Calculated properties

- nitrogen vacancy (V_N) in the vicinity of the Al₂O₃/GaN(0001) interface, 4.1 Å into the GaN from interface 1, the Ga face, (0001), of GaN against Al2O3, total charge +2, reaction: H in the N vacancy → the vacancy + H on a nearby anion: r2SCAN (remark: one path at one site in one model; the products have a lower arrangement; not checked against measurements) activation energy of the reverse reaction 0.92 eV, energy of the final state relative to the initial state 1.35 eV
- amorphous SiO2 with 4.1 OH per nm², benzenethiol adsorbed, 1.45 nm² cell: transition-state theory on ωB97M-V//r2SCAN+rVV10 (remark: not checked against measurements; one patch of a glass that a learned potential made; the slab has a lower form) Arrhenius desorption activation energy of the intact molecule at 250 °C 0.87 eV, base-10 logarithm of the rate constant for desorption of the intact molecule in s⁻¹ at 150 °C 7.1, base-10 logarithm of the rate constant for desorption of the intact molecule in s⁻¹ at 250 °C 9.1, base-10 logarithm of the rate constant for desorption of the intact molecule in s⁻¹ at 350 °C 10.4, base-10 logarithm of the rate constant for desorption of the intact molecule in s⁻¹ at 450 °C 11.3
- zinc-blende Ge₀.₅Si₀.₅, B_Si, ordered model, charge -1: PBEsol direction-independent on-site spring constant k of boron 11.7 eV/Å²
- amorphous indium-gallium oxide (3:1 In:Ga), O atom (bonded to 4 In; 3.05 Å from the defect) (the higher in coupling of 2 such) at an O vacancy holding two H (charge +2; as one H on metal and a hydroxyl; the missing O was bonded to 3 In; nearest metals In at 1.8 Å, In at 2.2 Å, In at 2.3 Å, In at 3.7 Å and In at 3.7 Å): LAK on r2SCAN geometries (remark: such values missed their lab check; a learned potential made the glass) C_Q(¹⁷O) 2.44 MHz
- gaseous WOCl4(AsH3)⁻, doublet, anion of: (arsine)tetrachlorooxotungsten: ωB97X-D3(BJ) minimum bond angle θ(Cl–W–Cl) 87 deg, largest angle subtended at W by two Cl atoms 157 deg, angle Cl-W-O 102 deg
- Al₂Ti (Cmmm), with the a axis shorter than b: TASK (remark: not checked against measurements) ballistic conductance per unit area across the (001) plane 0.335 ×10¹⁵ S/m², ballistic conductance per unit area across the (100) plane 0.470 ×10¹⁵ S/m², ballistic conductance per unit area across the (010) plane 0.396 ×10¹⁵ S/m², ballistic conductance per unit area across the (110) plane 0.456 ×10¹⁵ S/m², ballistic conductance per unit area across the (101) plane 0.422 ×10¹⁵ S/m², ballistic conductance per unit area across the (011) plane 0.343 ×10¹⁵ S/m²
- reaction of the OH⁻ anion with Si(OSiH₃)(OH)F–OSiH₃ (model compound for SiO₂) that cleaves the Si–O linkage in water, 3 further explicit waters, etchant at 1 mol/L, an alternative to the lowest path found, associative path: ωB97M-V/C-PCM//B3LYP-D4 (remark: this method missed its lab check) overall free-energy barrier ΔG‡ (25 °C, largest climb from the reactants or any earlier minimum) 58.1 kJ mol⁻¹
- bare Si(001)-2×1, reaction NH3(g) → NH2* + H* (dissociative adsorption) at facing atoms of two dimer rows (bare Si and bare Si), 2.36 nm² cell: RPBE//r2SCAN+rVV10 (remark: r2SCAN+rVV10 missed its lab check on barriers; the path was followed in a higher electronic state) transition-state energy above the adsorbed reactants 1.20 eV, ΔE‡ relative to separated reactants 0.11 eV, reverse barrier height 1.49 eV
- O_Zr in ZrSi₂(021) (Si-terminated, site depth 4.6 Å), axes c < a < b, O relaxes off the site: BEEF-vdW on rescaled rev-vdW-DF2 geometries (remark: the same calculation in rev-vdW-DF2 missed its lab check on pure metals) formation energy of substitutional O on the Zr site relative to H₂O(g) − H₂(g) and Zr(s) 4.35 eV
- fcc Al Σ3 [1-10] ATGB with (55-7)/(-1-13) planes: LAK + Landauer transport (remark: the same calculation in r2SCAN missed its lab check; a lower structure may exist) area-normalized resistance 0.274 fΩ m², R̄ (incident from (55-7) grain) 26.7 %, R̄ (incident from (-1-13) grain) 28.6 %, Landauer conductance divided by cross-sectional area 1.009 ×10¹⁵ S/m²
- aqueous [Ni(C2H4NO2)(OH)(H2O)3], octahedral, triplet, ligand bound by 1 amine N and 1 carboxyl O; ligand, in any protonation state: glycinate: B3LYP-D4/C-PCM with no outer waters highest harmonic frequency 3831 1/cm
- bare Mo(110) surface, Mo(CO)6 adsorbed on a full inhibitor layer of trimethoxy(propyl)silane (bound by Si(nPr)(OMe)3 → SiC5H13O2* + CH2O* + ½ H2; 2.0 per nm²), 1.54 nm² cell: transition-state theory on r2SCAN+rVV10 (remark: not checked against measurements; with estimated vibrations) Arrhenius desorption activation energy of the intact molecule at 250 °C 0.45 eV, log10(ν_des / s⁻¹) for desorption of the intact molecule at 250 °C 16.4, base-10 logarithm of the rate constant for desorption of the intact molecule in s⁻¹ at 150 °C 11.1, base-10 logarithm of the rate constant for desorption of the intact molecule in s⁻¹ at 250 °C 12.1, base-10 logarithm of the rate constant for desorption of the intact molecule in s⁻¹ at 350 °C 12.8
- InGaZnO₄ quenched into the amorphous state at 270 K ps⁻¹, In atom (bonded to 6 O; 3.19 Å from the defect) at interstitial H (charge +1; as a hydroxyl; nearest metals In at 2.6 Å, In at 2.7 Å, In at 2.8 Å, Ga at 2.8 Å and Zn at 2.9 Å): r2SCAN (remark: such values missed their lab check, which had only other elements; a learned potential made the glass; includes a lasting rearrangement of the glass) ¹¹⁵In quadrupolar coupling constant C_Q 169 MHz, quadrupolar asymmetry parameter ηQ 0.74
- the gas-phase dissociation InMe3⁻ → InMe2 + CH3⁻: ωB97M-V//ωB97X-D3(BJ) (remark: not checked against measurements) dissociation energy at 0 K 2.89 eV
- 4H-SiC (P63mc), interstitial B, 4H polytype, charge +1: r2SCAN (remark: such values missed their lab check) initial-state contribution to the C 1s XPS binding-energy shift from the pristine crystal, averaged over 3 atoms 1.7 Å from the defect centre 1.55 eV, initial-state contribution to the C 1s XPS binding-energy shift from the pristine crystal, averaged over 3 atoms 2.8 Å from the defect centre 0.12 eV, initial-state contribution to the C 1s XPS binding-energy shift from the pristine crystal, averaged over 3 atoms 3.5 Å from the defect centre 0.58 eV
- ion-pair production in the gas phase (e + SnF(NH₂)₃ → SnF(NH₂)₂⁺ + NH₂⁻ + e): PBE0-D3(BJ)//ωB97X-D3(BJ) (remark: not checked against measurements) 0 K thermochemical limit for the reaction 10.01 eV